DFT results

Calculations on the (111) surface plane of bcc Mo (9.9 Å thick film) with DFT-PBEsol yield a surface energy of 3.36 J/m2. In experiments on Mo (Im-3m), the mean surface energy is 1.96 J/m² (at melting point).

Calculations on the (11$\bar{2}$0) surface plane of trigonal AlInNSb (P3m1) (9.7 Å thick film) with PET-OMAD-S (machine-learned potential) yield a surface energy of 0.18 J/m2.

Calculations on the (100) surface plane of tetragonal Al$_{4}$ZnCu (I422) (6.1 Å thick film) with PET-OMAD-S (machine-learned potential) yield a surface energy of 1.11 J/m2.

With DFT-PBE, we obtain for the (100) surface of IrNiSi2 (Pmn21) (3.5 Å film) a surface energy of 1.79 J/m2.

Calculations on the (010) surface plane of monoclinic VTaO$_{5}$ (P2$_{1}$/m) (7.5 Å thick film) with DFT-r2SCAN yield a surface energy of 0.65 J/m2.

With DFT-PBEsol, we obtain for the (110) surface plane of tetragonal Cr$_{2}$Nb$_{2}$CN (P4mm) (6.4 Å thick film) (remark: doubtful) a surface energy of 2.20 J/m2.

Calculations on the (11$\bar{2}$0) surface plane of rhombohedral BiTlSeTe (R3m) (6.5 Å thick film) with DFT (LDA) (remark: doubtful: it includes the strain energy of another functional's geometry) yield a surface energy of 0.55 J/m2.

With PET-OMat-S (machine-learned potential), we obtain for the (110) surface plane of chalcopyrite CdGeAs$_{2}$ (I$\bar{4}$2d) (8.4 Å thick film) a surface energy of 0.44 J/m2.

With PET-OMat-S (machine-learned potential), we obtain for the (111) surface of Ni (Fm-3m) (6.1 Å film) a surface energy of 2.06 J/m2. In the lab, Ni (Fm-3m) shows a mean surface energy of 2.28 J/m².

Calculations on the (11-20) surface of GaAlP2 (R3m) (7.7 Å film) with DFT-PBE (remark: doubtful: it includes the strain energy of another functional's geometry) yield a surface energy of 0.85 J/m2.

With SevenNet-0 (machine-learned potential), we obtain for the (101) surface plane of tetragonal Ni$_{2}$B (I4/mcm) (8.0 Å thick film) a surface energy of 1.96 J/m2.

Calculations on the (11$\bar{2}$0) surface plane of rhombohedral Mo$_{2}$N (R$\bar{3}$m) (7.3 Å thick film) with DFT-PBE yield a surface energy of 2.70 J/m2.

Calculations on the (11$\bar{2}$0) surface plane of rhombohedral AlGa$_{3}$P$_{3}$As (R3m) (3.9 Å thick film) with SevenNet-0 (machine-learned potential) yield a surface energy of 0.55 J/m2.

Calculations on the (100) surface of Al5P3As2 (Imm2) (7.9 Å film) with DFT-PBEsol yield a surface energy of 0.91 J/m2.

With DFT-r2SCAN, we obtain for the (11$\bar{2}$0) surface plane of hexagonal MoTiN$_{2}$ (P6$_{3}$/mmc) (4.3 Å thick film) (remark: doubtful: it includes the strain energy of another functional's geometry) a surface energy of 2.60 J/m2.

With DFT-PBE, we obtain for the (10$\bar{1}$0) surface plane of hexagonal LiCaAs (P$\bar{6}$2m) (18.6 Å thick film) a surface energy of 0.91 J/m2.

Calculations on the (010) surface plane of h-Al$_{2}$Ti (12.2 Å thick film) with WC (remark: doubtful: it includes the strain energy of another functional's geometry) yield a surface energy of 1.72 J/m2.

Calculations on the (11-20) surface of AuAg (P-6m2) (8.8 Å film) with EAM (force field) yield a surface energy of 1.12 J/m2.

With DFT-PBEsol, we obtain for the (111) surface plane of cubic OsCa$_{2}$H$_{6}$ (Fm$\bar{3}$m) (4.1 Å thick film) a surface energy of 0.59 J/m2.

Calculations on the (11$\bar{2}$0) surface plane of trigonal Si$_{3}$C$_{2}$Sn (P3m1) (7.0 Å thick film) with rev-vdW-DF2 (remark: doubtful: it includes the strain energy of another functional's geometry) yield a surface energy of 0.86 J/m2.

Calculations on the (11$\bar{2}$0) surface plane of trigonal InCuSSe (P3m1) (6.0 Å thick film) with WC (remark: doubtful: it includes the strain energy of another functional's geometry) yield a surface energy of 0.36 J/m2.

Calculations on the (11$\bar{2}$0) surface plane of hexagonal Y$_{2}$MgC$_{2}$ (P$\bar{6}$m2) (3.7 Å thick film) with PET-OMat-S (machine-learned potential) yield a surface energy of 0.68 J/m2.

With vdW-DF-cx, we obtain for the (100) surface of CdZn4Se5 (I-4m2) (6.1 Å film) (remark: doubtful: it includes the strain energy of another functional's geometry) a surface energy of 0.59 J/m2.

Calculations on the (0001) surface plane of trigonal SnO$_{2}$ (P3$_{2}$21) (8.5 Å thick film) with DFT-PBE yield a surface energy of 0.40 J/m2.

Calculations on the (001) surface plane of B20 MnGe (9.5 Å thick film) with DFT-PBE yield a surface energy of 1.34 J/m2.

With DFT-r2SCAN, we obtain for the (001) surface plane of marcasite CrSb$_{2}$ (7.8 Å thick film) (remark: not the ground state; doubtful: it includes the strain energy of another functional's geometry) a surface energy of 0.59 J/m2.

Calculations on the (010) surface plane of orthorhombic TiGeO$_{4}$ (Cmmm) (16.3 Å thick film) with revPBE (remark: doubtful: it includes the strain energy of another functional's geometry) yield a surface energy of 0.68 J/m2.

Calculations on the (110) surface plane of tetragonal Ag$_{2}$Sc (I4/mmm) (7.6 Å thick film) with DFT-r2SCAN (remark: doubtful: it includes the strain energy of another functional's geometry) yield a surface energy of 1.21 J/m2.

With PW91, we obtain for the (11$\bar{2}$0) surface plane of trigonal HgMg$_{3}$STe$_{3}$ (P3m1) (6.7 Å thick film) (remark: doubtful: it includes the strain energy of another functional's geometry) a surface energy of 0.29 J/m2.

Calculations on the (111) surface plane of L12 NiFe$_{3}$ (Pm$\bar{3}$m) (8.0 Å thick film) with DFT-PBEsol yield a surface energy of 2.56 J/m2.

Calculations on the (100) surface plane of tetragonal Sr$_{4}$As$_{2}$O (I4/mmm) (9.6 Å thick film) with DFT-PBEsol yield a surface energy of 0.71 J/m2.

With PET-MAD-S 1.6 (machine-learned potential), we obtain for the (11-20) surface of Ti2CN (R-3m) (7.6 Å film) a surface energy of 3.59 J/m2.